Computed values

Formula, Symmetry, Case, Method, Remark, Result
KNaWO₂F₄, "P4/nmm, No. 129", "neutral W on the Na site (W_Na), 36-atom simulation cell", DFT-PBEsol, "doubtful: the moment doesn't fit the electron count, so bands are partly filled on this k-mesh", total spin moment per cell 0.640 Bohr magnetons; maximum atom-resolved spin moment 0.401 Bohr magnetons
CaMnOS, Cmc21, "neutral H interstitial, 32-atom cell", DFT-PBEsol, not the ground state, total spin moment per cell 39 Bohr magnetons; maximum atom-resolved spin moment 3.881 Bohr magnetons
InSb, P3m1, "Er substituting for In, 1 in 18", DFT-PBEsol, doubtful, total spin moment per cell 2.566 Bohr magnetons; maximum atom-resolved spin moment 2.556 Bohr magnetons
InSbO₃, "R3m, No. 160", "Ge-for-Sb substitution (Ge_Sb), site fraction 1/7", r2SCAN+rVV10, -, total spin moment per cell 1 Bohr magnetons; maximum atom-resolved spin moment 0.155 Bohr magnetons
Ga₂Al₅As₇ (gallium aluminum arsenide), "Cm, No. 8", "neutral As self-interstitial (Asᵢ), 42-atom simulation cell", r2SCAN+D3(BJ), -, total spin moment per cell 1 Bohr magnetons; maximum atom-resolved spin moment 0.325 Bohr magnetons
Np₂Se₅ (neptunium selenide), "P4₂/nmc, No. 137", "neutral Se vacancy (V_Se) (4-fold site), 28-atom simulation cell", TM, doubtful, total spin moment per cell 28 Bohr magnetons
SiO₂, "Ibam, No. 72", "Cd-for-Si substitution (Cd_Si) (site 2 of 2), x_Cd = 16.7%", DFT-PBEsol, -, total spin moment per cell 2 Bohr magnetons; maximum atom-resolved spin moment 0.328 Bohr magnetons
tetragonal AgInS₂, -, "Mo-for-In substitution (Mo_In), site fraction 1/8", DFT (r2SCAN), -, total spin moment per cell 1.073 Bohr magnetons; maximum atom-resolved spin moment 0.847 Bohr magnetons
Ta₃MnSe₈ (tantalum manganese selenide), "Imm2, No. 44", "P-for-Se substitution (P_Se) (site 4 of 4), site fraction 1/16", HSEsol, not the ground state, total spin moment per cell 7.129 Bohr magnetons; maximum atom-resolved spin moment 3.607 Bohr magnetons
ZnWO4, P2/c, "As substituting for O (2-fold site), 1 in 16", DFT-PBEsol, -, total spin moment per cell 1 Bohr magnetons; maximum atom-resolved spin moment 0.296 Bohr magnetons
AlSCl, "P2₁/m, No. 11", "neutral Cl vacancy (V_Cl), 48-atom simulation cell", rVV10, -, total spin moment per cell 1 Bohr magnetons; maximum atom-resolved spin moment 0.283 Bohr magnetons
In₄Al₂PAs₅, "P3m1, No. 156", "neutral As vacancy (V_As) (site 2 of 5), 36-atom simulation cell", hybrid DFT (HSE06), doubtful, total spin moment per cell 1 Bohr magnetons
MgCdZn2Te4, Pm, "As substituting for Te (next to 1 Cd, 2 Mg and 1 Zn), 12.5% As", DFT-PBEsol, doubtful, total spin moment per cell 0.161 Bohr magnetons; maximum atom-resolved spin moment 0.031 Bohr magnetons
Cs₃MgH₅ (cesium magnesium hydride), "I4/mcm, No. 140", "Bi-for-Mg substitution (Bi_Mg), site fraction 1/4", DFT (r2SCAN), -, total spin moment per cell 1 Bohr magnetons; maximum atom-resolved spin moment 0.229 Bohr magnetons
In₂SiO₅, "P1̄, No. 2", "neutral Si vacancy (V_Si) (site 1 of 2), 32-atom simulation cell", DFT (r2SCAN), -, total spin moment per cell 4 Bohr magnetons; maximum atom-resolved spin moment 0.950 Bohr magnetons
pyrite-type SnO₂, "Pa3̄, No. 205", "Co-for-Sn substitution (Co_Sn), site fraction 1/8", DFT-PBEsol, -, total spin moment per cell 1 Bohr magnetons; maximum atom-resolved spin moment 0.711 Bohr magnetons
wurtz-stannite Ag₂CdGeS₄, -, "Fe-for-Ag substitution (Fe_Ag), site fraction 1/8", r2SCAN+rVV10, -, total spin moment per cell 3.074 Bohr magnetons; maximum atom-resolved spin moment 2.908 Bohr magnetons
La₂Se₃ (lanthanum selenide), "P2₁/m, No. 11", "As-for-Se substitution (As_Se) (4-fold site), site fraction 1/24", DFT (LDA), -, total spin moment per cell 1 Bohr magnetons; maximum atom-resolved spin moment 0.502 Bohr magnetons
Mg₂SiO₄, "P3̄m1, No. 164", "Ga-for-Si substitution (Ga_Si), site fraction 1/6", rSCAN, -, total spin moment per cell 1 Bohr magnetons; maximum atom-resolved spin moment 0.188 Bohr magnetons
ZrF4, I41/amd, "Ta substituting for Zr, 1 in 8", DFT-PBEsol, -, total spin moment per cell 1 Bohr magnetons; maximum atom-resolved spin moment 0.507 Bohr magnetons
tetragonal HfO₂, -, "Co-for-Hf substitution (Co_Hf), x_Co = 12.5%", MGGAC, "doubtful: the run may have ended in a false, metastable or unconverged electronic or spin state", total spin moment per cell 0.997 Bohr magnetons; maximum atom-resolved spin moment 1.346 Bohr magnetons
Y₂Cu₂Te (yttrium copper telluride), "P6̄m2, No. 187", "Mn-for-Cu substitution (Mn_Cu) (site 2 of 2), x_Mn = 25%", DFT (LDA), doubtful, total spin moment per cell 2.461 Bohr magnetons
Ti₂MnF₉ (titanium manganese fluoride), "P3̄m1, No. 164", "Zr-for-Ti substitution (Zr_Ti), x_Zr = 25%", r2SCAN+rVV10, -, total spin moment per cell 12 Bohr magnetons; maximum atom-resolved spin moment 4.391 Bohr magnetons
V₄PS₈, "F4̄3m, No. 216", "In-for-vanadium substitution (In_V), site fraction 1/8", BEEF-vdW, doubtful, total spin moment per cell 1.219 Bohr magnetons